Calculated properties

The (010) surface of InGaP2 in Cm (10.0 Å film) was studied in LDA, where its CBM depth below vacuum equals 4.43 eV.
Within HSE06+D3, a freestanding sheet of ZrOTe in P4/nmm (1L nanosheet) is found to have a CBM depth below vacuum of 4.19 eV.
The (001) surface of holmium orthovanadate (HoVO4) in I41/a (thickness t = 11.1 Å) was studied in PBEsol, where its CBM depth below vacuum equals 5.90 eV.
The (100) surface of Cs2VF4 in I4/mmm (6.3 Å film) was studied in HSE03 (remark: not the ground state), where its CBM depth below vacuum equals 0.99 eV.
Within HSE06, the (001) surface of celestine (strontium sulfate) in Pnma (thickness t = 6.9 Å) is found to have a CBM depth below vacuum of 1.49 eV.
The (110) surface of BaCaCdPAs in Cmc21 (thickness t = 12.7 Å) was studied in r2SCAN, where its CBM depth below vacuum equals 1.87 eV.
Within PBEsol, the (010) surface of MgSiPAs in Cc (thickness t = 8.3 Å) is found to have a CBM depth below vacuum of 4.34 eV.
The (010) surface of Sc2InN3 in Pmmn (9.1 Å film) was studied in HSE06, where its CBM depth below vacuum equals 2.18 eV.
A freestanding sheet of Hf2ZrS4Se2 in Cm (N = 2 layers) was studied in MGGAC (remark: doubtful), where its CBM depth below vacuum equals 5.21 eV.
Within HSE06, the (100) surface of Pb5SSe3Te in I4mm (thickness t = 6.5 Å) is found to have a CBM depth below vacuum of 3.77 eV.
The (100) surface of hafnium monosulfide (HfS) in I41md (thickness t = 11.8 Å) was studied in r2SCAN, where its CBM depth below vacuum equals 4.08 eV.
Within N12-SX, the (100) surface of In4AlAs5 in I-4 (9.5 Å film) is found to have a CBM depth below vacuum of 3.34 eV.
A freestanding sheet of PbCdBr2I2 in C2/m (1L nanosheet) was studied in r2SCAN+rVV10, where its CBM depth below vacuum equals 3.68 eV.
Within AM05, the (110) surface of HgZnSSe in P2221 (12.2 Å film) is found to have a CBM depth below vacuum of 4.24 eV.
The (11-20) surface of ordered Cd0.8Zn0.2O in R3m (thickness t = 7.0 Å) was studied in PBEsol, where its CBM depth below vacuum equals 5.06 eV.
Within r2SCAN+D3(BJ)-ATM, the (110) surface of calcium pyrovanadate (Ca2V2O7) in C2/m (thickness t = 11.2 Å) is found to have a CBM depth below vacuum of 3.30 eV.
Within r2SCAN, the (100) surface of ordered In0.2Ga0.8P in I-4m2 (thickness t = 7.8 Å) is found to have a CBM depth below vacuum of 4.07 eV.
The (100) surface of Li2SrSnSe4 in I-42m (thickness t = 3.5 Å) was studied in HSE06, where its CBM depth below vacuum equals 3.67 eV.
The (010) surface of zirconium germanate (ZrGeO4) in P21/c (thickness t = 9.3 Å) was studied in WC, where its CBM depth below vacuum equals 4.67 eV.
The (100) surface of Na2TlNbO4 in I-42m (5.9 Å film) was studied in r2SCAN, where its CBM depth below vacuum equals 3.13 eV.
Within HISS, a neutral Cl vacancy defect in a sheet of CaO4Cl2 (cell size N_atoms = 28) (remark: doubtful) is found to have a CBM depth below vacuum of 1.93 eV.
Within SCAN, the (100) surface of GaAlBAs3 in Imm2 (thickness t = 11.3 Å) is found to have a CBM depth below vacuum of 4.70 eV.
Within PBEsol+D3(BJ), the (100) surface of In2GaP2Sb in I-4m2 (thickness t = 10.5 Å) is found to have a CBM depth below vacuum of 4.17 eV.
Within LDA, the (100) surface of Cs2GeCl5Br in I4mm (14.7 Å film) is found to have a CBM depth below vacuum of 4.99 eV.